Pt₄B(0001) slab (R3̄m, #166), thickness t = 15.8 Å; r2SCAN; density of states within about 0.2 eV of the Fermi level: 0.669 states/eV per atom